Simulation summary

compound & symmetry & functional & result \\
\hline
PtRhTe4 & P2/m & r²SCAN+rVV10 & elastic constant (C46) 10.4 GPa \\
Ca$_2$Na$_3$O$_6$Te & C2/m & hybrid DFT (HSE06) & sizes of the largest moments within atomic spheres (Te) 0.13 μB; sizes of the largest moments within atomic spheres (O) 0.12 μB \\
Cu$_3$SiSr & Imma & DFT (r2SCAN) & interband ε2 (0.5 eV) 42; interband ε2 (0.75 eV) 30; interband ε2 (1 eV) 28; interband ε2 (1.25 eV) 27; interband ε2 (1.5 eV) 25; interband ε2 (2 eV) 16 \\
B$_2$MoO$_6$Pb & R$\bar{3}$ & hybrid DFT (HSE06) & theoretical least direct gap 1.79 eV \\